Compound	Space group	Theory	Density of electronic states g(E) within roughly 0.2 eV on either side of the Fermi level [states/eV per atom]	Average Fermi velocity [10⁵ m/s]
W2CO	P3m1	r2SCAN	0.325	2.974